DFT results

When EuNiAl4Si2 (space group P4/mmm) is calculated with DFT-r2SCAN, the CIE L* is 77, the CIE a* is -1, the b* (CIELAB color) is -2 and the C* (CIELAB color) is 2.
When PdBiSr2O6 (space group P21/c, No. 14) is calculated with DFT-r2SCAN, the CIE L* is 62, the CIE a* is -6, the b* (CIELAB color) is -4 and the C* (CIELAB color) is 8.
When HfZrZn2 (space group P4/mmm) is calculated with DFT-r2SCAN, the CIE L* is 80, the CIE a* is -2, the b* (CIELAB color) is 2 and the C* (CIELAB color) is 3.
We ran DFT-r2SCAN on Mg2LaLiGe2 (space group P-3m1, No. 164) and found that its CIE L* is 75, its CIE a* is -1, its b* (CIELAB color) is 2 and its C* (CIELAB color) is 2.
We ran r2SCAN+rVV10 on Bi3ZnBa2 (space group Pmm2, No. 25) and found that its CIE L* is 74, its CIE a* is 0.00, its b* (CIELAB color) is 0.00 and its C* (CIELAB color) is 1.
We ran DFT-r2SCAN on Sn2Pt9Ta (space group P4/mmm, No. 123) and found that its CIE L* is 81, its CIE a* is -1, its b* (CIELAB color) is 0.00 and its C* (CIELAB color) is 1.
We ran DFT-r2SCAN on Ag2PdS (space group Cmcm, No. 63) and found that its CIE L* is 69, its CIE a* is -1, its b* (CIELAB color) is -1 and its C* (CIELAB color) is 2.
When CaIr3Ge2 (space group P6/mmm) is calculated with DFT-r2SCAN, the CIE L* is 83, the CIE a* is -5, the b* (CIELAB color) is 12 and the C* (CIELAB color) is 13.
We ran r2SCAN+rVV10 on GaHg2Cl (space group P21/m, No. 11) and found that its CIE L* is 75, its CIE a* is -3, its b* (CIELAB color) is -8 and its C* (CIELAB color) is 9.
We ran DFT-r2SCAN on Ba2Pd3AuSn4 (space group P-4m2) and found that its CIE L* is 82, its CIE a* is -4, its b* (CIELAB color) is 20 and its C* (CIELAB color) is 20.
We ran DFT-r2SCAN on BiAg2Sc (space group P4/mmm, No. 123) and found that its CIE L* is 78, its CIE a* is 2, its b* (CIELAB color) is 1 and its C* (CIELAB color) is 2.
When Ag2Ga3Al4 (space group C2/m) is calculated with DFT-r2SCAN, the CIE L* is 92, the CIE a* is 1, the b* (CIELAB color) is -1 and the C* (CIELAB color) is 2.
When Sc4Ru2PdIn (space group R-3m) is calculated with DFT-r2SCAN, the CIE L* is 72, the CIE a* is -2, the b* (CIELAB color) is 3 and the C* (CIELAB color) is 3.
When Sn2In3PtY3 (space group P-62m, No. 189) is calculated with DFT-r2SCAN, the CIE L* is 78, the CIE a* is -1, the b* (CIELAB color) is 1 and the C* (CIELAB color) is 1.
We ran DFT-r2SCAN on CoFe3Mo2 (space group P63/mmc, No. 194) and found that its CIE L* is 83, its CIE a* is 1, its b* (CIELAB color) is 0.00 and its C* (CIELAB color) is 1.
We ran DFT-r2SCAN on Sn6NiCa2 (space group Amm2, No. 38) and found that its CIE L* is 81, its CIE a* is 0.00, its b* (CIELAB color) is 4 and its C* (CIELAB color) is 4.
We ran DFT-r2SCAN on AuSb2Se (space group C2/m, No. 12) and found that its CIE L* is 94, its CIE a* is 0.00, its b* (CIELAB color) is 5 and its C* (CIELAB color) is 5.
We ran DFT-r2SCAN on Zn10Cu2Y (space group Fmmm, No. 69) and found that its CIE L* is 83, its CIE a* is 2, its b* (CIELAB color) is 0.00 and its C* (CIELAB color) is 2.
We ran DFT-r2SCAN on InAgLa2 (space group Pmm2, No. 25) and found that its CIE L* is 80, its CIE a* is 0.00, its b* (CIELAB color) is 6 and its C* (CIELAB color) is 6.
We ran DFT-r2SCAN on BaAl2 (space group Imma) and found that its CIE L* is 80, its CIE a* is 0.00, its b* (CIELAB color) is -4 and its C* (CIELAB color) is 4.
When InZn8Ag4 (space group Pmm2, No. 25) is calculated with DFT-r2SCAN, the CIE L* is 87, the CIE a* is 0.00, the b* (CIELAB color) is -1 and the C* (CIELAB color) is 1.
We ran DFT-r2SCAN on ScMg2CBi (space group P4/mmm, No. 123) and found that its CIE L* is 77, its CIE a* is -2, its b* (CIELAB color) is 0.00 and its C* (CIELAB color) is 2.
We ran DFT-r2SCAN on Zr5Y (space group Cm, No. 8) and found that its CIE L* is 83, its CIE a* is 0.00, its b* (CIELAB color) is 1 and its C* (CIELAB color) is 1.
We ran DFT-r2SCAN on HfZrPd (space group I4mm) and found that its CIE L* is 82, its CIE a* is 2, its b* (CIELAB color) is 4 and its C* (CIELAB color) is 4.